Calculated properties

antiperovskite Y3SnC, neutral point defect v_Y, Y-rich by r2SCAN => defect formation energy 1.87 eV
Ba2MgUO6 [Fm-3m], neutral point defect v_Ba, Ba-rich by r2SCAN => defect formation energy 9.29 eV
GeV4Se8 [I-4m2], neutral point defect Va_Ge, Ge-rich by r2SCAN => defect formation energy 0.46 eV
In2Si2O7 [C2/m], neutral Si vacancy, Si-rich by r2SCAN => defect formation energy 14.12 eV
Li4Al3Ge3O12I [P-43n], neutral Li vacancy, Li-rich by r2SCAN => defect formation energy 5.10 eV
Nb3Ga2 [P4/mbm], neutral point defect v_Ga, Ga-rich by r2SCAN => defect formation energy 3.52 eV
Sb8Se9S3 [P-1], neutral point defect v_Se, Wyckoff 2i, x = 0.02, y = 0.31, z = 0.79, selenium-rich growth by r2SCAN+rVV10 => defect formation energy 1.54 eV
Pb2O(CO3) [P212121], neutral point defect v_Pb, Wyckoff 4a, (x, y, z) = (0.05, 0.24, 0.65), Pb-rich chemical potentials by r2SCAN => defect formation energy 4.51 eV